| Formula | Space group | System | Method | Remark | Result |
|---|---|---|---|---|---|
| NbSi₂ | P6₂22, #180 | 0.2 at.% excess Nb | r²SCAN + transition-state theory with r²SCAN vibrations | this method missed its lab check on diffusion in compounds; a lower path may exist | activation energy for net-transport (non-tracer) diffusion of whole formula units along the c axis at 300 °C 2.16 eV; log10 D_c of whole formula units (D_c in cm²/s, net transport along c, not tracer) at 100 °C -31.9; log10 D_c of whole formula units (D_c in cm²/s, net transport along c, not tracer) at 300 °C -21.7; log10 D_c of whole formula units (D_c in cm²/s, net transport along c, not tracer) at 400 °C -18.9; c-axis Arrhenius prefactor of the net-transport diffusivity of formula units, non-tracer 0.002 cm²/s; activation volume of the effective mass-transport diffusion coefficient of complete formula units, non-tracer, ∥ c 0.76 atomic volumes |
| Al₅Mo | R3̄c, #167 | 0.2 at.% excess Mo | r²SCAN + transition-state theory with r²SCAN vibrations | this method missed its lab check on diffusion in compounds; a lower path may exist | activation energy for net-transport (non-tracer) diffusion of whole formula units along the c axis at 300 °C 2.69 eV; log10 D_c of whole formula units (D_c in cm²/s, net transport along c, not tracer) at 100 °C -39.0; log10 D_c of whole formula units (D_c in cm²/s, net transport along c, not tracer) at 300 °C -26.3; log10 D_c of whole formula units (D_c in cm²/s, net transport along c, not tracer) at 400 °C -22.8; c-axis Arrhenius prefactor of the net-transport diffusivity of formula units, non-tracer 0.002 cm²/s; activation volume of the effective mass-transport diffusion coefficient of complete formula units, non-tracer, ∥ c 0.71 atomic volumes |
| LaSi₂ | I4₁/amd, #141 | stoichiometric crystal | RPBE + transition-state theory with r²SCAN vibrations | the same calculation in r2SCAN missed its lab check on diffusion in compounds; leaves out a mechanism that could be faster; a lower path may exist | activation energy for net-transport (non-tracer) diffusion of whole formula units along the c axis at 300 °C 3.16 eV; log10 D_c of whole formula units (D_c in cm²/s, net transport along c, not tracer) at 100 °C -42.7; log10 D_c of whole formula units (D_c in cm²/s, net transport along c, not tracer) at 300 °C -27.8; log10 D_c of whole formula units (D_c in cm²/s, net transport along c, not tracer) at 400 °C -23.7 |
| Cu₃Al | Pmmn, #59 | 0.2 at.% excess Al, with the a axis shorter than b | PBEsol + transition-state theory with r²SCAN vibrations | the same calculation in r2SCAN missed its lab check on diffusion in compounds; leaves out a mechanism that could be faster; a lower path may exist | local Arrhenius slope −k_B ∂ln D/∂(1/T) at 300 °C for net-transport, non-tracer D of whole formula units along a 1.76 eV; log10 of the mass-transport (not tracer) diffusion coefficient of whole formula units in cm²/s at 100 °C along the a axis -27.5; log10 of the mass-transport (not tracer) diffusion coefficient of whole formula units in cm²/s at 300 °C along the a axis -19.2; log10 of the mass-transport (not tracer) diffusion coefficient of whole formula units in cm²/s at 400 °C along the a axis -16.9 |
| RhSi | Pnma | stoichiometric crystal | RPBE + transition-state theory with r²SCAN vibrations | the same calculation in r2SCAN missed its lab check on diffusion in compounds; a lower path may exist | local Arrhenius slope −k_B ∂ln D/∂(1/T) at 300 °C for net-transport, non-tracer D of whole formula units along a 4.35 eV; log10 of the mass-transport (not tracer) diffusion coefficient of whole formula units in cm²/s at 100 °C along the a axis -58.1; log10 of the mass-transport (not tracer) diffusion coefficient of whole formula units in cm²/s at 300 °C along the a axis -37.7; log10 of the mass-transport (not tracer) diffusion coefficient of whole formula units in cm²/s at 400 °C along the a axis -32.0 |
| PdSi | Pnma, #62 | 0.2 at.% excess Si | PBEsol + transition-state theory with r²SCAN vibrations | the same calculation in r2SCAN missed its lab check on diffusion in compounds; a lower path may exist | diffusion activation energy Q in the b direction at 300 °C for net transport of entire formula units (not tracer diffusion) 1.61 eV; log10 of the mass-transport (not tracer) diffusion coefficient of whole formula units in cm²/s at 100 °C along the b axis -27.6; log10 of the mass-transport (not tracer) diffusion coefficient of whole formula units in cm²/s at 300 °C along the b axis -19.7; log10 of the mass-transport (not tracer) diffusion coefficient of whole formula units in cm²/s at 400 °C along the b axis -17.6 |
| Al₃Ta | I4/mmm, #139 | 0.2 at.% excess Ta, D022 structure | PBEsol + transition-state theory with r²SCAN vibrations | the same calculation in r2SCAN missed its lab check on diffusion in compounds; a lower path may exist | activation energy for net-transport (non-tracer) diffusion of whole formula units in the basal plane at 300 °C 2.40 eV; log10[D_f.u. (cm² s⁻¹)] for net mass transport, not tracer diffusion, at 100 °C, ⊥ c -36.3; log10[D_f.u. (cm² s⁻¹)] for net mass transport, not tracer diffusion, at 300 °C, ⊥ c -25.0; log10[D_f.u. (cm² s⁻¹)] for net mass transport, not tracer diffusion, at 400 °C, ⊥ c -21.9 |
| ZrSi | Cmcm, #63 | 0.2 at.% excess Si | RPBE + transition-state theory with r²SCAN vibrations | the same calculation in r2SCAN missed its lab check on diffusion in compounds; a lower path may exist | activation energy for net-transport (non-tracer) diffusion of whole formula units along the c axis at 300 °C 4.03 eV; log10 D_c of whole formula units (D_c in cm²/s, net transport along c, not tracer) at 100 °C -54.9; log10 D_c of whole formula units (D_c in cm²/s, net transport along c, not tracer) at 300 °C -36.6; log10 D_c of whole formula units (D_c in cm²/s, net transport along c, not tracer) at 400 °C -31.3 |
| AuAl | P2₁/m, #11 | 0.2 at.% excess Au, cell with β = 92° | PBEsol + transition-state theory with r²SCAN vibrations | the same calculation in r2SCAN missed its lab check on diffusion in compounds; a lower path may exist | Arrhenius activation energy at 300 °C of the net-transport (not tracer) diffusivity of whole formula units (across (100)) 1.36 eV; log10 of the net-transport (not tracer) diffusivity of whole formula units in cm²/s at 100 °C (across (100)) -22.5; log10 of the net-transport (not tracer) diffusivity of whole formula units in cm²/s at 300 °C (across (100)) -16.1; log10 of the net-transport (not tracer) diffusivity of whole formula units in cm²/s at 400 °C (across (100)) -14.3 |
| HfSi₂ | Cmcm, #63 | 0.2 at.% excess Si | RPBE + transition-state theory with r²SCAN vibrations | the same calculation in r2SCAN missed its lab check on diffusion in compounds; a lower path may exist | local Arrhenius slope −k_B ∂ln D/∂(1/T) at 300 °C for net-transport, non-tracer D of whole formula units along a 3.34 eV; log10 of the mass-transport (not tracer) diffusion coefficient of whole formula units in cm²/s at 100 °C along the a axis -46.4; log10 of the mass-transport (not tracer) diffusion coefficient of whole formula units in cm²/s at 300 °C along the a axis -30.6; log10 of the mass-transport (not tracer) diffusion coefficient of whole formula units in cm²/s at 400 °C along the a axis -26.2 |
| CaSi | Cmcm | stoichiometric crystal | r²SCAN + transition-state theory with r²SCAN vibrations | this method missed its lab check on diffusion in compounds; uses lower magnetic states in which it wasn't relaxed; a lower path may exist | activation energy for net-transport (non-tracer) diffusion of whole formula units along the c axis at 300 °C 2.67 eV; log10 D_c of whole formula units (D_c in cm²/s, net transport along c, not tracer) at 100 °C -36.6; log10 D_c of whole formula units (D_c in cm²/s, net transport along c, not tracer) at 300 °C -24.0; log10 D_c of whole formula units (D_c in cm²/s, net transport along c, not tracer) at 400 °C -20.5; c-axis Arrhenius prefactor of the net-transport diffusivity of formula units, non-tracer 0.3 cm²/s; activation volume of the effective mass-transport diffusion coefficient of complete formula units, non-tracer, ∥ c 1.31 atomic volumes |
| YSi | Cmcm, #63 | stoichiometric crystal | RPBE + transition-state theory with r²SCAN vibrations | the same calculation in r2SCAN missed its lab check on diffusion in compounds; a lower path may exist | activation energy for net-transport (non-tracer) diffusion of whole formula units along the c axis at 300 °C 3.96 eV; log10 D_c of whole formula units (D_c in cm²/s, net transport along c, not tracer) at 100 °C -53.7; log10 D_c of whole formula units (D_c in cm²/s, net transport along c, not tracer) at 300 °C -35.1; log10 D_c of whole formula units (D_c in cm²/s, net transport along c, not tracer) at 400 °C -29.9 |
| Al₃Zr | Pm3̄m, #221 | 0.2 at.% excess Zr | PBEsol + transition-state theory with r²SCAN vibrations | the same calculation in r2SCAN missed its lab check on diffusion in compounds; a lower path may exist | activation energy for net-transport (non-tracer) diffusion of whole formula units at 300 °C 1.48 eV; log10 of the mass-transport (not tracer) diffusion coefficient of whole formula units in cm²/s at 100 °C -24.9; log10 of the mass-transport (not tracer) diffusion coefficient of whole formula units in cm²/s at 300 °C -18.0; log10 of the mass-transport (not tracer) diffusion coefficient of whole formula units in cm²/s at 400 °C -16.0 |
| Al₃Ni | Pnma, #62 | stoichiometric crystal | r²SCAN + transition-state theory with r²SCAN vibrations | this method missed its lab check on diffusion in compounds; leaves out a mechanism that could be faster; a lower path may exist | activation energy for net-transport (non-tracer) diffusion of whole formula units along the c axis at 300 °C 2.56 eV; log10 D_c of whole formula units (D_c in cm²/s, net transport along c, not tracer) at 100 °C -34.8; log10 D_c of whole formula units (D_c in cm²/s, net transport along c, not tracer) at 300 °C -22.7; log10 D_c of whole formula units (D_c in cm²/s, net transport along c, not tracer) at 400 °C -19.4; c-axis Arrhenius prefactor of the net-transport diffusivity of formula units, non-tracer 0.7 cm²/s; activation volume of the effective mass-transport diffusion coefficient of complete formula units, non-tracer, ∥ c 0.27 atomic volumes |
| HfAl | Cmcm, #63 | 0.2 at.% excess Hf | r²SCAN + transition-state theory with r²SCAN vibrations | this method missed its lab check on diffusion in compounds; a lower path may exist | activation energy for net-transport (non-tracer) diffusion of whole formula units along the c axis at 300 °C 2.60 eV; log10 D_c of whole formula units (D_c in cm²/s, net transport along c, not tracer) at 100 °C -39.1; log10 D_c of whole formula units (D_c in cm²/s, net transport along c, not tracer) at 300 °C -26.6; log10 D_c of whole formula units (D_c in cm²/s, net transport along c, not tracer) at 400 °C -23.3; c-axis Arrhenius prefactor of the net-transport diffusivity of formula units, non-tracer 0.0002 cm²/s; activation volume of the effective mass-transport diffusion coefficient of complete formula units, non-tracer, ∥ c 0.63 atomic volumes |
| Ni₂Si | Pnma, #62 | stoichiometric crystal | RPBE + transition-state theory with r²SCAN vibrations | the same calculation in r2SCAN missed its lab check on diffusion in compounds; a lower path may exist | diffusion activation energy Q in the b direction at 300 °C for net transport of entire formula units (not tracer diffusion) 2.52 eV; log10 of the mass-transport (not tracer) diffusion coefficient of whole formula units in cm²/s at 100 °C along the b axis -35.8; log10 of the mass-transport (not tracer) diffusion coefficient of whole formula units in cm²/s at 300 °C along the b axis -24.0; log10 of the mass-transport (not tracer) diffusion coefficient of whole formula units in cm²/s at 400 °C along the b axis -20.7 |